Computed values

formula & symmetry & system & theory & V/N [Å³/atom] \\
\hline
hexagonal AgIn & P-6m2, #187 & +2% uniaxial strain along [11-20] & PBE+D3(BJ) & 20.2 \\